Simulation summary

- Ti3VSi4 (space group Pm): DFT (PBE) near-Fermi-level density of states (DOS, window half-width ≈ 0.2 eV) 0.544 states/eV per atom
- Hf2TiNbN4 (space group Pmmm), (100) in-plane biaxial strain of +1%: RPBE near-Fermi-level density of states (DOS, window half-width ≈ 0.2 eV) 0.392 states/eV per atom
- CrMnB8 (space group C2/m), +1.5% biaxial strain in the (001) plane, other dimensions held: DFT (PBEsol) near-Fermi-level density of states (DOS, window half-width ≈ 0.2 eV) 0.182 states/eV per atom, spin polarization near E_F 30.38 %, highest spin moment of any atom 0.572 μ_B, strain energy per atom 6.489 meV/atom, direction-averaged in-plane stress σ_ip (positive for tension) 9.845 GPa
- RuPtS4 (space group Cmmm): DFT (PBEsol) near-Fermi-level density of states (DOS, window half-width ≈ 0.2 eV) 0.898 states/eV per atom
- CuFeP (space group P-62m): DFT (PBE) near-Fermi-level density of states (DOS, window half-width ≈ 0.2 eV) 0.514 states/eV per atom, spin polarization near E_F 7.08 %, highest spin moment of any atom 1.931 μ_B
- Ni6BSi2 (space group P-62m), (0001) in-plane biaxial strain of +1%: rSCAN near-Fermi-level density of states (DOS, window half-width ≈ 0.2 eV) 0.446 states/eV per atom
- rutile MoO2 (space group P42/mnm), -3% uniaxial strain along [110]: DFT (PBE) near-Fermi-level density of states (DOS, window half-width ≈ 0.2 eV) 0.279 states/eV per atom, spin polarization near E_F 64.49 %, highest spin moment of any atom 1.112 μ_B, strain energy per atom 13.24 meV/atom, uniaxial stress (tension positive) -12.21 GPa
- beta-tin (space group I41/amd), ε_[110] = -0.8%, uniaxial: PBE+D3(BJ) near-Fermi-level density of states (DOS, window half-width ≈ 0.2 eV) 0.467 states/eV per atom, mean Fermi velocity ⟨v_F⟩ 12.87 10⁵ m/s, strain energy per atom 0.441 meV/atom, uniaxial stress (tension positive) -0.584 GPa
- CoIr2Si6 (space group P-3m1), -1% uniaxial strain along [1-100]: DFT (PBE) near-Fermi-level density of states (DOS, window half-width ≈ 0.2 eV) 0.327 states/eV per atom, strain energy per atom 0.571 meV/atom, uniaxial stress (tension positive) -1.182 GPa
- RuIrNiSi6 (space group P3m1): DFT (PBEsol) near-Fermi-level density of states (DOS, window half-width ≈ 0.2 eV) 0.378 states/eV per atom
- PdNi3Ge4 (space group Pm), (010) in-plane biaxial strain of -2.4%: DFT (r2SCAN) near-Fermi-level density of states (DOS, window half-width ≈ 0.2 eV) 0.265 states/eV per atom
- PdNi3Ge2Si2 (space group Pm), (001) in-plane biaxial strain of +2%: DFT (PBE) near-Fermi-level density of states (DOS, window half-width ≈ 0.2 eV) 0.318 states/eV per atom, strain energy per atom 5.466 meV/atom, direction-averaged in-plane stress σ_ip (positive for tension) 3.299 GPa
- V4Zn5 (space group I4/mmm), (001) in-plane biaxial strain of +0.8%: WC near-Fermi-level density of states (DOS, window half-width ≈ 0.2 eV) 0.671 states/eV per atom
- Ru2PtPd2Ni3 (space group Pmm2): DFT (r2SCAN) near-Fermi-level density of states (DOS, window half-width ≈ 0.2 eV) 1.519 states/eV per atom
- HfZrMo2N4 (space group Pmm2): DFT (PBE) near-Fermi-level density of states (DOS, window half-width ≈ 0.2 eV) 0.311 states/eV per atom
- tantalum digermanide (TaGe2) (space group P6222), (10-10) in-plane biaxial strain of -1.5%: DFT (r2SCAN) near-Fermi-level density of states (DOS, window half-width ≈ 0.2 eV) 0.341 states/eV per atom, strain energy per atom 9.777 meV/atom, direction-averaged in-plane stress σ_ip (positive for tension) -6.481 GPa
- ordered PtSi0.25Ge0.75 (space group Pm): DFT (PBEsol) near-Fermi-level density of states (DOS, window half-width ≈ 0.2 eV) 0.248 states/eV per atom
- NbW2Mo (space group Pmmm): PW91 near-Fermi-level density of states (DOS, window half-width ≈ 0.2 eV) 0.442 states/eV per atom, mean Fermi velocity ⟨v_F⟩ 7.465 10⁵ m/s
- CeFeCoGe2 (space group I-4m2): DFT (PBEsol) (remark: doubtful) near-Fermi-level density of states (DOS, window half-width ≈ 0.2 eV) 1.137 states/eV per atom
- Hf2ZrNbN4 (space group Cmmm), ε_[001] = -1.5%, uniaxial: DFT (PBE) near-Fermi-level density of states (DOS, window half-width ≈ 0.2 eV) 0.362 states/eV per atom
- HCoSe2 (space group Cmcm): DFT-LDA near-Fermi-level density of states (DOS, window half-width ≈ 0.2 eV) 0.382 states/eV per atom
- GdCo5 (space group P6/mmm), ε_[0001] = -1.5%, uniaxial: DFT (PBE) near-Fermi-level density of states (DOS, window half-width ≈ 0.2 eV) 1.684 states/eV per atom, spin polarization near E_F -78.39 %, highest spin moment of any atom 6.635 μ_B, strain energy per atom 1.711 meV/atom, uniaxial stress (tension positive) -2.579 GPa
- hcp copper (space group P63/mmc), (10-10) in-plane biaxial strain of +1.5%: LAK near-Fermi-level density of states (DOS, window half-width ≈ 0.2 eV) 0.310 states/eV per atom, mean Fermi velocity ⟨v_F⟩ 10.21 10⁵ m/s
- Nb2W3 (space group C2/m): DFT (r2SCAN) near-Fermi-level density of states (DOS, window half-width ≈ 0.2 eV) 0.473 states/eV per atom